Calculated properties

compound, symmetry, case, functional, remark, result
monoclinic HfO2, P21/c, "S on O's site next to interstitial Li, charge +1, on the O site with 3 Hf at 2.04 to 2.14 Å", r2SCAN, "such values missed their lab check, which had only other elements; the frozen core may make Hf's shifts 10 to 20% too large", "defect-induced change in the 4f binding energy of one hafnium atom 2.0 Å from the center of the defect (initial-state model, relative to the perfect crystal) 0.09 eV; defect-induced change in the 4f binding energy of one hafnium atom 2.4 Å from the center of the defect (initial-state model, relative to the perfect crystal) 0.29 eV; defect-induced change in the 4f binding energy of one hafnium atom 3.0 Å from the center of the defect (initial-state model, relative to the perfect crystal) 0.08 eV; defect-induced change in the 4f binding energy of one hafnium atom 3.3 Å from the center of the defect (initial-state model, relative to the perfect crystal) 0.34 eV; defect-induced change in the 4f binding energy of one hafnium atom 3.6 Å from the center of the defect (initial-state model, relative to the perfect crystal) 0.35 eV; defect-induced change in the 4f binding energy of one hafnium atom 4.1 Å from the center of the defect (initial-state model, relative to the perfect crystal) 0.18 eV"
amorphous phase of Zr₂Al₂O₇, -, "reaction Zr-O + H2 → Zr-H + H-O of one molecule with one Zr-O bond, at one 2.23 Å bond picked for a low transition state, with the attacked Zr bonded to 7 O, and the leaving O to 3 Zr at angles of 87° and 146° to the bond", PBE0-D3(BJ) on r2SCAN+rVV10 geometries, not checked against measurements; a learned potential made the glass; other bonds change too; the search is unsure in glasses with a metal, energy of the molecular precursor state relative to the gas-phase molecule plus the empty glass 0.53 eV
disilicon dinitride oxide, Cmc2₁, "Al–H defect pair (Al_Si–Hᵢ), in its lowest form at each charge", DD-r2SCAN, the pair may not be bound; not checked against measurements, "lowest principal value of the force dipole tensor at defect charge q = -2, Fermi level at the top of the valence band (positive when it dilates the crystal) 3.9 eV; second-largest principal value of the elastic dipole tensor Pij at q = -2 with the Fermi level at the valence band edge (positive sign for expansion) 16.0 eV; largest elastic dipole eigenvalue at charge -2, Fermi energy at the valence-band maximum (positive if the lattice expands) 18.0 eV"
CH₃C(CH₂)(CH₃)N(ads) on Mo₃Si(110) with Si termination and a precoverage of 14.8 Si/nm², -, 1.35 nm² cell, optB88-vdW//rev-vdW-DF2, the same calculation in rev-vdW-DF2 missed its lab check on clean surfaces; the surface itself rearranges; an adsorbed state may be short-lived; the layer has a lower arrangement that the search missed, "E_form (ref. CH₄(g), NH₃(g), H₂(g)) 1.70 eV; change in adsorption energy relative to the clean surface (positive = weaker binding) -0.40 eV"
amorphous Ga-Zn oxide (Ga:Zn = 1:2), -, "O atom (bonded to 4 Zn at 1.96 to 2.09 Å), defect-free, quenched sample 3", LAK on r2SCAN geometries, such values missed their lab check; a learned potential made the glass, NQCC C_Q for ¹⁷O -1.39 MHz
ordered AlSb₀.₅As₀.₅, P-4m2, "H-for-Sb substitution (H_Sb), an ordered alloy", r2SCAN+rVV10, -, dNN(H–Al) at q = 0 1.86 Å; displacement of H from the lattice site in charge state 0 1.43 Å
reaction Ru(PhEt)(chd)* → Ru(PhEt)* + chd* on Ru(10-15) precovered with 5.9 CO per nm², -, "1.69 nm² cell, PhEt: ethylbenzene, chd: 1,3-cyclohexadiene", optB88-vdW//rev-vdW-DF2, "the same calculation in rev-vdW-DF2 missed its lab check on clean surfaces' barriers; the barrier may be far too high, as the path may not begin at the reactant's lowest pose; the barrier may be far too high, as the top wasn't joined to the reactant; no saddle, as the path falls straight to the products", "apparent activation energy along the proposed path, relative to the reactant in the gas phase -3.69 eV"
thermal ALD of rhodium on Rh(100) with [RhCl(CO)₂]2 as the precursor and Al(CH₃)₃ as the co-reactant, -, "doses: 10 Pa for 2 s then 100 Pa for 10 s, with 5 s purges", a mean-field microkinetic model on RPBE//rev-vdW-DF2 (worse than guessing on published processes), "this model missed its lab check; the model has no sink for the precursor's carbon, so any that stays limits growth; saturation is unsure, as dense layers rebuild the surface; no growth of Rh, with solid C favoured; that may be false, as this functional puts deposition too far uphill", net Rh gain per ALD cycle at a substrate temperature of 100 °C 0.012 atoms/nm²; net Rh gain per ALD cycle at a substrate temperature of 200 °C 0.00 atoms/nm²; net Rh gain per ALD cycle at a substrate temperature of 300 °C 0.00 atoms/nm²; net Rh gain per ALD cycle at a substrate temperature of 400 °C 0.00 atoms/nm²
gallium nitride, -, "F–Mg defect pair (F_N–Mg_Ga), charge 0, spin 1/2, about C1 symmetry, nucleus: Mg with 1 F at 1.99 Å and 3 N at 2.01 to 2.02 Å, part of the defect, 3.32 Å from the atom with the most spin", HSE06, this charge is never the stable one; the isotropic part lacks core polarization, magnesium-25 hyperfine interaction along the principal axis of weakest coupling -1.28 MHz; ²⁵Mg HFC principal component Aii (middle in magnitude) -1.32 MHz; ²⁵Mg HFC principal component Aii (largest in magnitude) -2.97 MHz
cleavage of the Mo–O bond by aqueous HF₂⁻ in the MoO₂(OH)-OMoO₂OH cluster model of MoO₃, -, "4 further explicit waters, etchant at 1 mol/L, an alternative to the lowest path found, a path on which the metal first binds the new group", LC-ωPBE-D3(BJ)/SMD//B3LYP-D4, "this method missed its lab check; the metal has fewer neighbors than in many solids, so may react far more easily than its film; the metal may hold too few waters; ωB97M-V's barriers on metals are below measured ones; forms with a further bridge, which can be much lower, were left out", Gibbs free energy barrier at 25 °C (largest rise from the reactants or any preceding minimum) 27.1 kJ/mol
amorphous 1:3:6 indium-gallium-zinc oxide, -, "O atom (neighbours Zn at 1.95 Å (which has 4 O), Zn at 1.99 Å (4 O), Zn at 2.01 Å (4 O), Zn at 2.11 Å (4 O)), defect-free, quenched sample 6", r2SCAN, not checked against measurements; a learned potential made the glass, initial-state ΔBE(O 1s) vs. the O mean in the defect-free film 0.14 eV
HN(CH₃)₂/Pt(111), -, -, detailed balance with unit sticking on r2SCAN+rVV10//rev-vdW-DF2, the same calculation in rev-vdW-DF2 missed its lab check on binding energies, log10 of the desorption rate constant in s⁻¹ at 200 °C -0.5; log10 of the desorption rate constant in s⁻¹ at 300 °C 2.5; log10 of the desorption rate constant in s⁻¹ at 400 °C 4.6
reaction Al(CH3)(Cp)* → Al(Cp)* + CH3* on Al/Ru-terminated RuAl(110), -, -, harmonic transition-state theory on optB88-vdW//rev-vdW-DF2, "the same calculation in rev-vdW-DF2 missed its lab check on barriers; an adsorbate's ring lies on the surface, and has nearly left its metal", "log10 kf(200 °C) in s⁻¹ 6.2; log10 kf(300 °C) in s⁻¹ 7.2; log10 kf(400 °C) in s⁻¹ 7.8; log10 kb (s⁻¹ per site, unit coverages) at 300 °C 11.4"
Al(Me-amd)Cl2 adsorbed on Al-terminated Ni2Al3(10-11), -, "Me-amd: N,N'-dimethylacetamidinate", r2SCAN+rVV10//rev-vdW-DF2, the same calculation in rev-vdW-DF2 missed its lab check, "adsorption energy, with more negative values meaning stronger binding -2.88 eV; formation energy E_f with respect to solid aluminum and gaseous CH₄, NH₃, HCl and H₂ -1.48 eV"
aluminum nitride, -, "Be–Ti defect pair (Be_Al–Ti_Al), charge +1, spin 1/2, about Cs symmetry, nucleus: Be with 3 N at 1.70 to 1.78 Å, part of the defect, 2.56 Å from the atom with the most spin", PBEsol on HSE06 geometries, -, isotropic part of the beryllium-9 hyperfine coupling tensor -0.26 MHz; axial component b of the beryllium-9 hyperfine tensor (A∥ = A_iso + 2b) -0.47 MHz; ⁹Be quadrupole coupling constant 1.80 MHz; site spin magnetisation (Voronoi-cell integration) 0.011 electrons
amorphous In-Ga-O with In:Ga = 3:1, -, "O atom (bonded to 3 In and 1 Ga; 3.09 Å from the defect) at an O vacancy (charge 0; the missing O was bonded to 2 In and 1 Ga; nearest metals In at 1.6 Å, Ga at 1.6 Å, In at 2.3 Å, In at 3.2 Å and Ga at 3.5 Å)", r2SCAN, "such values missed their lab check; a learned potential made the glass; the sign means little, as η is near 1", NQCC C_Q for ¹⁷O -1.42 MHz; electric-field-gradient (EFG) asymmetry η 0.97
amorphous In-Zn-O with In:Zn = 2:1, -, "O atom (bonded to 3 In and 1 Zn; to 2 In and 2 Zn without the defect; 1.94 Å from the defect) at an O vacancy (charge +2; the missing O was bonded to 3 In and 1 Zn; nearest metals In at 2.0 Å, Zn at 2.4 Å, In at 2.5 Å, In at 2.6 Å and Zn at 3.2 Å)", r2SCAN, "not checked against measurements; a learned potential made the glass; without the cell's charged background, about 0.2 eV higher per unit of positive charge; with the core hole its sign may differ", initial-state ΔBE(O 1s) vs. the O mean in the defect-free film 0.10 eV; initial-state O 1s core-level shift (CLS) from the same atom's binding energy in the pristine structure 0.19 eV
3R-molybdenum disulfide, -, "C interstitial (Cᵢ), with the pure elements as reservoirs", r2SCAN+rVV10 with HSE06 band edges, a lower state may be missing; not checked against measurements, most stable charge state with the Fermi level at midgap -1 e
amorphous 2:1:1 indium-gallium-zinc oxide, -, "O atom (neighbours Ga at 1.93 Å (which has 4 O), Zn at 1.95 Å (4 O), In at 2.14 Å (6 O); 2.53 Å from the defect) at an O vacancy holding one H (charge -1; as H on metal; the missing O was bonded to 1 In, 1 Ga and 1 Zn; nearest metals Zn at 1.5 Å, Ga at 1.8 Å, In at 2.0 Å, Ga at 2.7 Å and Zn at 3.5 Å)", r2SCAN, "such values missed their lab check; a learned potential made the glass; the structure isn't a minimum in HSE06; it may ionize in a larger cell; metals trap two of the electrons, and in HSE06 such forms are almost never as stable as charge +1", NQCC C_Q for ¹⁷O 4.20 MHz; electric-field-gradient (EFG) asymmetry η 0.34
theta-alumina, -, "Hf–vacancy defect pair (Hf_Al–V_Al), charge 0, spin 1, on the Al site with 4 O at a mean 1.77 Å and the Al site with 4 O at a mean 1.77 Å, about Cs symmetry, nucleus: Hf with 6 O at 1.83 to 2.28 Å, part of the defect, 3.36 Å from the atom with the most spin", DD-PBE0 on HSE06 geometries, the ground state is unsure, site spin magnetisation (Voronoi-cell integration) 0.000 electrons
the reaction Cu(cod)* → Cu(cyclo[CCH2CH2CHCHCH2CH2CH])* + H* on Al/Cu-terminated θ-CuAl2(101), -, "cod: 1,5-cyclooctadiene", rev-vdW-DF2, -, "C-H separation at the saddle point for the dissociating bond 1.59 Å; abs(ν_imag) at the TS, rigid slab 1120 cm^-1; net Bader charge of the adsorbate at the transition state -1.31 e; zero-point energy correction to the forward activation energy -0.20 eV"
bare β-Si3N4(0001), -, "O atom (bonded to C and Si, and to Si of the surface; O-C 1.45 Å, O-Si 1.99 Å, O-surface Si 1.65 Å) of intact adsorbed Si(OEt)4, coverage 0.67 per nm²", PBEsol ΔSCF on r2SCAN+rVV10 geometries, "not checked against measurements; the surface is metastable, as it has a lower form; partly dissociated, with a bond stretched by over 18%", O 1s binding energy shift vs. O bound to C and Si in gaseous Si(OEt)4 1.01 eV
zinc-blende InP, F-43m, "C on P's site next to P on In's site, charge 0, spin 1/2, about Cs symmetry, nucleus: C with 1 P at 1.79 Å and 3 In at 2.32 to 2.35 Å, part of the defect, 3.82 Å from the atom with the most spin", DD-PBE0 on HSE06 geometries, -, carbon-13 contact hyperfine coupling 66.8 MHz; axial component b of the carbon-13 hyperfine tensor (A∥ = a + 2b) 4.53 MHz; site spin magnetisation (Voronoi-cell integration) 0.053 electrons
"hydrogen atom on Ru/Si-terminated RuSi(110) with the CsCl structure, precovered with Cl at 3.1 per nm²", -, 0.97 nm² cell, r2SCAN+rVV10//rev-vdW-DF2, the same calculation in rev-vdW-DF2 missed its lab check on clean surfaces, ΔEf (vs. H₂(g)) -0.34 eV; change in adsorption energy relative to the clean surface (positive = weaker binding) -0.06 eV
ZrSiO4, I41/amd, "P on Si's site next to a vacancy of Si, in its lowest form at each charge", HSE06, the supercell may bias an open shell's anisotropy; not checked against measurements, "Fermi level above EV at which the stable charge state changes between 0 and -3, for a hydrostatic volume change of -1.5% 2.670 eV; Fermi level above EV at which the stable charge state changes between 0 and -3, for a hydrostatic volume change of +1.5% 2.580 eV; CTL (0/-3) referenced to the valence band edge, -2% in-plane biaxial strain on (001) 2.660 eV; CTL (0/-3) referenced to the valence band edge, +2% in-plane biaxial strain on (001) 2.595 eV; ε(0/-3) − E_VBM for the lowest-energy orientation under [100] uniaxial stress at -1% strain 2.651 eV; ε(0/-3) − E_VBM for the lowest-energy orientation under [100] uniaxial stress at +1% strain 2.637 eV"
(101) surface of α-cristobalite SiO₂ with 4.9 Q³ silanols per nm², -, "reaction O-SiMe(OMe)2* + H2O → O-SiMe(OH)(OMe)* + MeOH (co-reactant's ligand exchange; following O-H* + SiMe(OMe)3 → O-SiMe(OMe)2* + MeOH; the grafted Si is bonded to one O of the surface), 1.63 nm² cell", r2SCAN+rVV10, -, "E_HOMO (slab, vs. vacuum, before reaction) -7.41 eV; vacuum-aligned lowest empty level of the slab before the surface reaction -0.96 eV; Δμz per cell at the TS relative to the surface before reaction (z along the outward normal) -0.16 e Å"
bare W(110), -, "surface W atom (bonded to 10 W, and to I of the adsorbate; level with the adsorbate-free surface's top heavy atom; one of 2 alike) beside intact adsorbed EtI, coverage 0.88 per nm²", RPBE ΔSCF on r2SCAN+rVV10 geometries, "its lab check passed, but had no case like this; at best metastable, as a reacted form is lower", W 4f7/2 core-level binding energy relative to EF (calibrated against one experimental peak) 31.20 eV; ΔBE(W 4f7/2) vs. the substrate peak -0.19 eV
aqueous-phase scission of the indium–nitrogen bond in InF₂(H₂O)-NHIn(OH)₂(H₂O) (a molecular model for InN) by H₃PO₄, -, "3 further explicit waters, etchant at 1 mol/L, a path on which the metal first binds the new group", B3LYP-D4/C-PCM, "this method missed its lab check; the metal has fewer neighbors than in many solids, so may react far more easily than its film; the metal may hold too few waters; ωB97M-V's barriers on metals are below measured ones; forms with a further bridge, which can be much lower, were left out", "Gibbs free energy rise ΔG (25 °C, between the two barrier-defining points of ωB97M-V) 70.0 kJ/mol"
the aqueous oxidation of the Si-Si bond of Si(OH)3-SiH2BH3⁻ (a cluster model of boron-doped silicon) by H2O2, -, "3 further explicit waters, etchant at 1 mol/L, one-step oxidation", ωB97M-V/SMD//B3LYP-D4, this method missed its lab check; the change with temperature is unreliable, Gibbs free energy barrier at 80 °C (largest rise from the reactants or any preceding minimum) 137.2 kJ/mol; per-bond log10 TST rate (rate in s⁻¹) for 1 M etchant at T = 80 °C -7.4
diffusion of the Sc vacancy along the coincidence interface of Al3Sc(111) with N-terminated wurtzite AlN(000-1), -, "matched at 4:13 surface cells, rotated by 13.9°, AlN strained by 3.2% and 3.2%", RPBE, the same calculation in r2SCAN missed its lab check; an idealized interface, "Em along [10-1] 2.42 eV; Em along [-12-1] 2.66 eV; excess migration barrier over bulk for the easiest direction -0.81 eV; migration barrier in the easiest direction minus the bulk's, plus the segregation energy -1.50 eV"
amorphous In-Zn-O with In:Zn = 1:1, -, "O atom (bonded to 1 In and 3 Zn; 2.98 Å from the defect) at an O vacancy (charge +2; the missing O was bonded to 4 In; nearest metals In at 2.3 Å, In at 2.5 Å, In at 2.7 Å, In at 2.8 Å and Zn at 3.1 Å)", r2SCAN, such values missed their lab check; a learned potential made the glass; includes a lasting rearrangement of the glass, NQCC C_Q for ¹⁷O -2.22 MHz; electric-field-gradient (EFG) asymmetry η 0.28
ditantalum nitride, P-3m1, "free-standing 1.87 nm thick (01-11) film, 24 atomic layers, both faces Ta-terminated and cut 0.18 Å above the next N layer, 300 K, current along [11-2-3]", PBEsol + non-self-consistent spin-orbit coupling on rescaled r2SCAN geometries, not checked against measurements, G_ball/W (ΔEF = -0.2 eV) 10.5 G₀/nm; G_ball/W (ΔEF = -0.1 eV) 11.1 G₀/nm; G_ball/W (ΔEF = +0.1 eV) 13.7 G₀/nm; G_ball/W (ΔEF = +0.2 eV) 15.0 G₀/nm